{"compound": "alpha-aluminum oxide", "space_group": "R-3c, no. 167", "system": "rhodium interstitial (Rh_i), charge 0, spin 1/2, about C1 symmetry, nucleus: Al with 6 O at 1.85 to 1.97 Å, 3.99 Å from the atom with the most spin", "method": "DFT-HSE06", "remark": "the isotropic part lacks core polarization", "isotropic hyperfine parameter a for ²⁷Al [MHz]": 15.2, "²⁷Al anisotropic hyperfine constant b (A∥ = a + 2b) [MHz]": 1.32}
{"compound": "monoclinic hafnia", "space_group": "P21/c, no. 14", "system": "complex of substitutional silicon on the hafnium site and substitutional tungsten on the hafnium site (SiHf–WHf), total spin moment of 1 μB in the +1 charge state and 2 μB in the 0 charge state, with a metastable structure in the 0 charge state", "method": "HISS", "remark": "such values missed their lab check", "vertical PL energy, conduction band electron captured by the defect at q = +1 [eV]": 1.05, "vertical photoionisation energy for electron release from charge state 0 [eV]": 3.18}
{"compound": "reaction Ru(dmbd)(CO)3* + O* → Ru(CH3C(CH2)C(CH2)CH2)(CO)3* + OH* on Ru(10-15) precovered with 5.9 O per nm²", "system": "1.69 nm² cell, dmbd: 2,3-dimethylbutadiene", "method": "rev-vdW-DF2", "remark": "this method missed its lab check on clean surfaces' barriers; the search may have missed a lower arrangement of the layer; the clean surface was searched harder than the layer; it binds differently on the clean surface; the clean surface's cell may differ in width", "transition-state destabilisation relative to the clean surface, both energies referenced to the gas (positive = less stable) [eV]": 2.29}
{"compound": "clean rutile SnO2(110) slab", "system": "ordered monolayer of the carboxylic acid C5H10O2 (R-COOH → RCOO* + H*, R = butyl, H* on a surface anion), 4.66 molecules/nm², 2 per cell", "method": "r²SCAN+rVV10 on rev-vdW-DF2 geometries", "remark": "not checked against measurements; sensitive to the slab's thickness; not every molecule is bonded to the surface; protons moved, so the layer isn't quite the equation's product", "ΔE_rxn per molecule (vs uncoated surface + gas, negative if favourable) [eV]": -2.30}
{"compound": "GaAlSb2", "space_group": "P-4m2, no. 115", "system": "substitutional phosphorus on the aluminum site (PAl), atomically ordered alloy", "method": "DFT-HSE06", "q_max (stable charge states) [e]": 2, "lowest value of q among the stable charge states [e]": 0.00}
{"compound": "gas-phase ligand exchange SiH3N(CH3)2 + Si(CH3)3(N(CH3)2) → SiH2(N(CH3)2)2 + SiH(CH3)3", "method": "ωB97X-D3(BJ)", "internuclear separation of the reacting Si–H bond in the first reactant [Å]": 1.49, "Si-H Mayer BO (reacting bond, reactant 1)": 0.95, "Hirshfeld charge of Si in the first reactant [e]": 0.34, "length of the reacting Si–N bond in the second reactant [Å]": 1.74, "Mayer bond order of the second reactant's reacting silicon–nitrogen bond": 1.07, "Hirshfeld charge on Si in the second reactant [e]": 0.41}
{"compound": "rearranged form of bare β-Si3N4(0001)", "system": "one impact of a neutral 25 eV Br atom, incident along the normal, aimed at a point 0.1 Å from the highest Si atom, on a line that passes 0.10 Å from Si 0.6 Å below the top and 1.66 Å from N at the top, slab at 0 K, at the moment of the greatest force on the projectile", "method": "r²SCAN molecular dynamics", "remark": "one trajectory, not a mean", "force experienced by the projectile [eV/Å]": 42.2, "nearest-neighbour projectile–Si separation dNN [Å]": 1.61, "depth of the incident particle beneath the highest host atom (negative when above) [Å]": -0.95, "E_kin of the projectile [eV]": 11.60}
{"compound": "germanium at the coincidence-lattice interface of copper (111) with the tantalum-terminated (0001) face of WC-type TaN", "system": "most open Cu site, solute density 1/0.66 nm⁻², coincidence cell 4:3, twist 30°, ε(TaN) = -0.6%, -0.6%", "method": "DFT-r2SCAN", "remark": "not checked against measurements; an idealized interface, with no sites tried inside the TaN", "dopant or impurity segregation energy, bulk Cu substitutional site as zero (negative if trapped) [eV]": -0.28}